At the LAK on r2SCAN geometries level, an O atom (bonded to 1 In, 1 Ga and 1 Zn; 3.06 Å from the defect) at interstitial H (charge +1; as a hydroxyl; nearest metals Zn at 2.3 Å, Zn at 2.3 Å, Zn at 2.6 Å, Zn at 2.6 Å and In at 2.8 Å) in non-crystalline InGaZnO4 (remark: such values missed their lab check; a learned potential made the glass) shows a ¹⁷O quadrupolar coupling constant C_Q of 3.46 MHz.